InGaZnO$_4$ in a low-density amorphous state at 5.53 g/cm³, Zn atom (bonded to 5 O at 1.90 to 2.18 Å), no defects, quench #6 / LAK on r2SCAN geometries (remark: such values missed their lab check; a learned potential made the glass) / quadrupole coupling C_Q of ⁶⁷Zn -10.7 MHz
amorphous In-Zn oxide (In:Zn = 1:5), Zn atom (bonded to 4 O; 3.65 Å from the defect) at an O vacancy (charge 0; the missing O was bonded to 1 In and 4 Zn; nearest metals Zn at 1.7 Å, Zn at 1.7 Å, In at 2.3 Å, Zn at 2.3 Å and Zn at 2.4 Å) / DFT-r2SCAN (remark: such values missed their lab check; a learned potential made the glass; it may ionize in a larger cell) / quadrupole coupling C_Q of ⁶⁷Zn -19.8 MHz / field-gradient asymmetry η 0.55
amorphous indium gallium zinc oxide with an atomic ratio of In:Ga:Zn = 1:1:4, Zn atom (bonded to 4 O; 3.25 Å from the defect) at interstitial H (charge +1; as a hydroxyl; nearest metals Zn at 2.5 Å, Zn at 2.5 Å, Zn at 2.6 Å, Zn at 2.7 Å and Ga at 3.2 Å) / DFT-r2SCAN (remark: such values missed their lab check; a learned potential made the glass) / quadrupole coupling C_Q of ⁶⁷Zn 17.7 MHz / field-gradient asymmetry η 0.40
amorphous indium gallium zinc oxide with an atomic ratio of In:Ga:Zn = 5:1:6, Zn atom (bonded to 4 O; 3.49 Å from the defect) at an O vacancy holding one H (charge +1; as H on metal; the missing O was bonded to 3 In; nearest metals In at 2.1 Å, In at 2.3 Å, In at 2.6 Å, In at 2.9 Å and In at 3.3 Å) / HSE06 on r2SCAN geometries (remark: such values missed their lab check; a learned potential made the glass) / quadrupole coupling C_Q of ⁶⁷Zn -13.0 MHz
amorphous Ga-Zn oxide (Ga:Zn = 1:2), Zn atom (bonded to 4 O; 2.98 Å from the defect) at an O vacancy holding one H (charge +1; as H on metal; the missing O was bonded to 4 Zn; nearest metals Zn at 1.8 Å, Zn at 2.0 Å, Zn at 2.5 Å, Zn at 3.0 Å and Ga at 3.0 Å) / HSE06 on r2SCAN geometries (remark: such values missed their lab check; a learned potential made the glass) / quadrupole coupling C_Q of ⁶⁷Zn 23.0 MHz
amorphous indium gallium zinc oxide with an atomic ratio of In:Ga:Zn = 1:2:1, Zn atom (bonded to 4 O; 2.47 Å from the defect) at interstitial H (charge +1; as a hydroxyl; nearest metals Zn at 2.5 Å, Zn at 2.5 Å, Zn at 2.5 Å, Ga at 3.2 Å and Ga at 3.2 Å) / DFT-r2SCAN (remark: such values missed their lab check; a learned potential made the glass) / quadrupole coupling C_Q of ⁶⁷Zn 24.3 MHz / field-gradient asymmetry η 0.76
amorphous In-Zn oxide (In:Zn = 1:3), Zn atom (bonded to 4 O at 1.95 to 2.03 Å), defect-free, quenched sample 4 / DFT-r2SCAN (remark: such values missed their lab check; a learned potential made the glass) / quadrupole coupling C_Q of ⁶⁷Zn 24.1 MHz / field-gradient asymmetry η 0.66
amorphous In-Ga-Zn oxide (In:Ga:Zn = 4:2:3), Zn atom (bonded to 4 O; 3.23 Å from the defect) at an O vacancy holding one H (charge +1; as H on metal; the missing O was bonded to 1 In, 1 Ga and 1 Zn; nearest metals Ga at 1.8 Å, In at 2.1 Å, Zn at 2.4 Å, In at 3.2 Å and Zn at 3.3 Å) / HSE06 on r2SCAN geometries (remark: such values missed their lab check; a learned potential made the glass) / quadrupole coupling C_Q of ⁶⁷Zn -22.3 MHz